Formula; Case; Functional; Result
second transition state of Hf-O bond breaking during aqueous etching of HfO2 with NH3 (modeled by the Hf(OH)3-OHf(OH)3 cluster); "3 further explicit waters, etchant at 1 mol/L, a path on which the metal first binds the new group; at this point: Hf-O breaks"; ωB97M-V/SMD//B3LYP-D4; "WBI of the Hf–O bond to the leaving group 0.06; intrinsic atomic orbital partial charge on the central hafnium atom 1.79 e; charge of the departing O atom in the intrinsic atomic orbital basis -0.87 e"
first intermediate in the aqueous cleavage of the Hf-O bond of Hf(OH)3-OTi(OH)3 (a cluster model of doped or mixed HfO2) by H3PO4; "3 further explicit waters, etchant at 1 mol/L, a path on which the metal first binds the new group; at this point: with the bond whole and a new group other than water on the metal"; ωB97M-V/SMD//B3LYP-D4; "WBI of the Hf–O bond to the leaving group 0.68; intrinsic atomic orbital partial charge on the central hafnium atom 1.70 e; charge of the departing O atom in the intrinsic atomic orbital basis -0.74 e"
transition state in the aqueous cleavage of the Hf-O bond of Hf(OH)3-OY(OH)2(H2O) (a cluster model of doped or mixed HfO2) by water; "3 further explicit waters, in pure water, hydrolysis; at this point: Hf-O breaks"; ωB97M-V/SMD//B3LYP-D4; "WBI of the Hf–O bond to the leaving group 0.06; intrinsic atomic orbital partial charge on the central hafnium atom 1.76 e; charge of the departing O atom in the intrinsic atomic orbital basis -0.87 e"
the third transition state in the aqueous cleavage of the Hf-O bond of Hf(OH)3-OZr(OH)3 (a cluster model of doped or mixed HfO2) by H2O2 (keeping its O-O bond); "3 further explicit waters, etchant at 1 mol/L, a path on which the metal first binds the new group; at this point: Hf-O forms and 2 H transfers"; ωB97M-V/SMD//B3LYP-D4; "WBI of the Hf–O bond to the leaving group 0.49; intrinsic atomic orbital partial charge on the central hafnium atom 1.70 e; charge of the departing O atom in the intrinsic atomic orbital basis -0.82 e; Wiberg index of the developing Hf···O bond 0.47"
the first intermediate in the aqueous cleavage of the Hf-O bond of Hf(OH)3-OSi(OH)3 (a cluster model of a silicate of Hf) by HCl; "3 further explicit waters, etchant at 1 mol/L, its parts already together, a path on which the metal first binds the new group; at this point: with the bond whole and a new group other than water on the metal"; ωB97M-V/SMD//B3LYP-D4; "WBI of the Hf–O bond to the leaving group 0.74; intrinsic atomic orbital partial charge on the central hafnium atom 1.63 e; charge of the departing O atom in the intrinsic atomic orbital basis -0.95 e; Wiberg bond order (WBO) of the new hafnium–chlorine bond 0.66"
first intermediate in the aqueous cleavage of the Hf-O bond of Hf(OH)3-OTi(OH)3 (a cluster model of doped or mixed HfO2) by HF with H3O⁺; "3 further explicit waters, etchant at 1 mol/L, its parts already together, a path on which the metal first binds the new group; at this point: with the bond whole and a new group other than water on the metal"; ωB97M-V/SMD//B3LYP-D4; "WBI of the Hf–O bond to the leaving group 0.73; intrinsic atomic orbital partial charge on the central hafnium atom 1.77 e; charge of the departing O atom in the intrinsic atomic orbital basis -0.74 e; Wiberg bond order (WBO) of the new hafnium–fluorine bond 0.70"
the first transition state in the aqueous cleavage of the Hf-O bond of Hf(OH)3-OHf(OH)3 (a cluster model of HfO2) by F⁻; "1 further explicit water, etchant at 1 mol/L, a path on which the metal first binds the new group; at this point: Hf-F forms"; ωB97M-V/SMD//B3LYP-D4; "WBI of the Hf–O bond to the leaving group 0.93; intrinsic atomic orbital partial charge on the central hafnium atom 1.82 e; charge of the departing O atom in the intrinsic atomic orbital basis -0.87 e; Wiberg index of the developing Hf···F bond 0.06"